r2SCAN+rVV10 predicts that a C atom (bonded to 2 H and 2 C; one of 2 alike) of intact adsorbed BuNH2 on HfO₂ (amorphous, 6.7 surface OH per nm²) (0.84 nm⁻² coverage) (remark: one small patch, and a learned potential made the glass) has a shortest C-H bond distance of 1.09 Å, a longest C–H bond of 1.10 Å, a r(C-C) of 1.52 Å and a height above the topmost non-hydrogen atom of the adsorbate-free surface of -0.1 Å.

r2SCAN+rVV10 gives a C atom (bonded to 3 H and N; one of 8 alike) of intact adsorbed Hf(NMe2)4 on adsorbate-free Ru (0001) facet (0.99 nm⁻² coverage) a shortest C-H bond distance of 1.09 Å, a longest C–H bond of 1.11 Å, a bonded C–N distance of 1.47 Å and a height above the topmost non-hydrogen atom of the adsorbate-free surface of 2.8 Å.

r2SCAN+rVV10 gives a C atom (bonded to 3 H, and to Si of the surface) of intact adsorbed AlMe3 on dehydrated amorphous SiO₂ with strained, exposed Si sites and 1.4 free OH/nm² (0.69 nm⁻² coverage) (remark: one small patch, and a learned potential made the glass; the surface is metastable, as it has a lower form; partly dissociated, with a bond stretched by over 18%; at best metastable, as a reacted form is lower) a shortest C-H bond distance of 1.09 Å, a longest C–H bond of 1.10 Å, a distance from adsorbate C to the bonded surface Si atom of 1.91 Å and a height above the topmost non-hydrogen atom of the adsorbate-free surface of 0.7 Å.

r2SCAN+rVV10 gives a C atom (in C2H5; bonded to 2 H and C, and to O of the surface) of reacted GaEt3 (split into C2H5Ga (on Ir and O), C2H5 (on O) and C2H5 (on Ir)) on (2×2) phase of fcc-site O on Ir(111) at 1/4 ML coverage (0.98 nm⁻² coverage) (remark: other products may be lower) a shortest C-H bond distance of 1.10 Å, a longest C–H bond of 1.11 Å, a r(C-C) of 1.51 Å, a distance from adsorbate C to the bonded surface O atom of 1.43 Å and a height above the topmost non-hydrogen atom of the adsorbate-free surface of 1.8 Å.

r2SCAN+rVV10 gives a C atom (in C8H13Pt; bonded to 3 H and Pt, and to 2 Mo of the surface) of the adsorbed product of the step Pt(MeCp)Me3 → Pt(MeCp)Me2* + Me* on bare Mo(110) (coverage 0.89 per nm²) (remark: the product may have lower forms) a shortest C-H bond distance of 1.09 Å, a longest C–H bond of 1.16 Å, a bonded C–Pt distance of 2.10 Å, a distance from adsorbate C to the bonded surface Mo atom of 2.67 Å and a height above the topmost non-hydrogen atom of the adsorbate-free surface of 2.3 Å.

r2SCAN+rVV10 predicts that a C atom (in CH3; bonded to 3 H, and to Al of the surface) of reacted AlMe3 (split into C2H6Al (on Al and O) and CH3 (on Al)) on clean amorphous Al₂O₃ (0.90 nm⁻² coverage) (remark: one small patch, and a learned potential made the glass; other products may be lower) has a shortest C-H bond distance of 1.09 Å, a longest C–H bond of 1.10 Å, a distance from adsorbate C to the bonded surface Al atom of 1.99 Å and a height above the topmost non-hydrogen atom of the adsorbate-free surface of 0.5 Å.